Computed values

m-ZrO2, hydrogen-magnesium pair (H_i–Mg_Zr), charge 0, spin 1/2, about C1 symmetry, nucleus: Zr with 7 O at 2.08 to 2.19 Å, 2.08 Å from the atom with the most spin by DD-PBE0 on HSE06 geometries (remark: this charge is never the stable one; the isotropic part is numerically unsure by about 3 MHz; the isotropic part lacks core polarization) => ⁹¹Zr Fermi contact term A_iso 12.9 MHz